Calculated properties

an optimally tuned hybrid (PBE-based) gives pyrochlore Bi2Sn2O7 [Fd-3m] a tuned short-range Fock exchange fraction α of 20.9 % and a spread of the WF selected for tuning of 1.63 Å².